First-principles data

Within HISS, AgLuZn [P-62m, no. 189] is found to have a calculated band gap E_g of 0.00 eV.
Within hybrid DFT (HSE06), LuInF4 [C2/c] is found to have a calculated band gap E_g of 3.78 eV.
FeNi4 [I4/m, no. 87] was studied in hybrid DFT (HSE06), where its calculated band gap E_g equals 0.00 eV.
Within BLYP, TaV2Pd9 [P-3m1, no. 164] is found to have a calculated band gap E_g of 0.00 eV.
Zn2STe [P3m1] was studied in DFT (PBEsol), where its calculated band gap E_g equals 0.23 eV. In experiments on ZnS0.5Te0.5 (alloy), the band gap is 2.36 eV.
Within DD-RSH-CAM, CaZn3SeTe3 [R3m, no. 160] (at 2 gigapascals) is found to have a calculated band gap E_g of 2.91 eV.
Within hybrid DFT (HSE06), InGa4BAs6 [P3m1, no. 156] (in the unit cell of InGa4BP6) is found to have a calculated band gap E_g of 0.29 eV.
Within DFT (PBEsol), BaAu2In [R-3m, no. 166] is found to have a calculated band gap E_g of 0.00 eV.
FrCsAt2 [P4/mmm] (+0.8% biaxial strain in the (001) plane) was studied in r2SCAN+rVV10+SOC, where its calculated band gap E_g equals 2.55 eV.
Within hybrid DFT (HSE06), TaPt [Cmcm, no. 63] ((010) biaxial strain, ε = -1.5%) is found to have a calculated band gap E_g of 0.00 eV. When unstrained TaPt (phase not stated) is measured, the band gap is 0 eV (a metal, no gap).
HfSe2 [R-3m] (-1.5% biaxial strain in the (0001) plane) was studied in Hartree-Fock, where its calculated band gap E_g equals 6.44 eV. In experiments on HfSe2 (P-3m1), the band gap is 1.13 eV (n-type).
Within HSE12, InTi2C [R3m, no. 160] (in the unit cell of MgTi2C) is found to have a calculated band gap E_g of 0.00 eV. Experiment gives unstrained InTi2C (P63/mmc) a band gap of 0 eV (a metal, no gap).
Within DFT (r2SCAN), La2Fe2Al2C [C2/m, no. 12] is found to have a calculated band gap E_g of 0.00 eV.
Within hybrid DFT (HSE06), HfNi6Sn [P-6m2] is found to have a calculated band gap E_g of 0.00 eV.
Within DFT (r2SCAN), ordered BaZnSi0.5Sn0.5 [P-6m2, no. 187] is found to have a calculated band gap E_g of 0.00 eV.
Within DFT (PBEsol), Zr3CoZn2 [P4/mmm, no. 123] (remark: not the ground state; doubtful) is found to have a calculated band gap E_g of 0.00 eV.
Within PBEsol0, MgMn3STe3 [Amm2, no. 38] (remark: not the ground state) is found to have a calculated band gap E_g of 2.29 eV.
Within hybrid DFT (HSE06), TiNbCuAl3 [R3m, no. 160] is found to have a calculated band gap E_g of 0.00 eV.
ZnPbHgSnS4 [Pmm2, no. 25] was studied in hybrid DFT (HSE06), where its calculated band gap E_g equals 0.28 eV.
BaPdO3 [C2/m, no. 12] was studied in LMBJ, where its calculated band gap E_g equals 2.69 eV.
MnNiO2 [Cmmm, no. 65] (at 8 gigapascals) was studied in DFT-LDA, where its calculated band gap E_g equals 0.00 eV.
PtTe5 [Cmmm, no. 65] (at 4.5 gigapascals) was studied in r2SCAN+rVV10, where its calculated band gap E_g equals 0.00 eV.
Within HSE03, MgS2 [Pa-3, no. 205] is found to have a calculated band gap E_g of 3.31 eV.
ZnScZr2 [P4mm, no. 99] (in the unit cell of MgScZr2) was studied in hybrid DFT (HSE06), where its calculated band gap E_g equals 0.00 eV.